DFT results

O_ad on free-standing ML 2H-WSe$_2$ by r²SCAN+rVV10 => most stable charge with Fermi level in mid gap 0.00 e
Br on Se's site in free-standing monolayer GaSe by HSE => most stable charge with Fermi level in mid gap 1 e, highest stable charge 1 e, lowest stable charge -1 e